Simulation summary

Ag3Pt (No. 221) by DFT (LDA) (remark: doubtful) => D(E) averaged from about 0.2 eV below to about 0.2 eV above E_F 0.301 states/eV per atom